Task: estimate the SCAN+rVV10 result for the (0 0 1) facet of YInGaN3 (space group P21, no. 4) (thickness t = 10.6 Å).
Answer: ionization energy 3.87 eV

Task: estimate the HSEsol result for the (0 1 0) facet of β-UCdO4 (thickness t = 3.5 Å).
Answer: ionization energy 7.67 eV

Q: What does MVS give for the (11-20) facet of RbHS (space group R3m, no. 160) (thickness t = 7.7 Å)?
A: The ionization energy is 4.85 eV.

Q: What does rSCAN give for the (0 1 0) facet of Sn2BiSbTe5 (space group Cm, no. 8) (thickness t = 12.4 Å)?
A: The ionization energy is 4.64 eV.

Q: What does N12-SX give for the (1 0 0) facet of BaMgSnAs2 (space group Cmc21, no. 36) (thickness t = 9.1 Å) (remark: doubtful: this k-mesh is coarse for a metal)?
A: The ionization energy is 3.04 eV.

Q: What does mTASK give for the (1 0 0) facet of CaAl2Te4 (space group I422, no. 97) (thickness t = 8.0 Å)?
A: The ionization energy is 6.09 eV.

Task: estimate the DFT-LDA result for the (11-20) facet of MgCuP (space group P63mc, no. 186) (thickness t = 7.9 Å).
Answer: ionization energy 4.67 eV

Q: What does r2SCAN meta-GGA give for the (10-10) facet of NiRhF6 (space group R-3, no. 148) (thickness t = 4.3 Å)?
A: The ionization energy is 7.81 eV.

Q: What does DFT (PBEsol) give for the (1 0 0) facet of cristobalite-type GeO2 (space group P41212, no. 92) (thickness t = 10.0 Å)?
A: The ionization energy is 8.28 eV.

Task: estimate the vdW-DF2 result for the (0 1 0) facet of Pb6S2SeTe3 (space group C2/m, no. 12) (thickness t = 19.7 Å).
Answer: ionization energy 4.91 eV

Task: estimate the DFT (PBEsol) result for the (0 1 0) facet of V2Ti2O7 (space group P-1, no. 2) (thickness t = 15.0 Å).
Answer: ionization energy 5.16 eV

Q: What does DFT-LDA give for a sheet of Bi5SbS2Te7 (space group Cm) (1 layer)?
A: The ionization energy is 5.58 eV.

Q: What does PBEsol+D3(BJ) give for the (1 0 0) facet of Ga3NP2 (space group I-4m2, no. 119) (thickness t = 7.3 Å)?
A: The ionization energy is 4.94 eV.

Task: estimate the HSE12s result for the (11-20) facet of Sr2CoCuP2 (space group P-6m2, no. 187) (thickness t = 5.9 Å).
Answer: ionization energy 3.69 eV

Task: estimate the DFT (PBEsol) result for the (1 0 0) facet of PbSnSe2 (space group P4/nmm, no. 129) (thickness t = 6.5 Å).
Answer: ionization energy 4.38 eV

Task: estimate the DFT-LDA result for the (0 1 0) facet of AgInSTe (space group Cc, no. 9) (thickness t = 13.0 Å).
Answer: ionization energy 5.65 eV